Formula & Space group & Method & Near-Fermi-level density of states (DOS, window half-width ≈ 0.2 eV) [states/eV per atom] \\
\hline
orthorhombic CoPt2Si6 & Immm, No. 71 & optB86b-vdW & 0.180 \\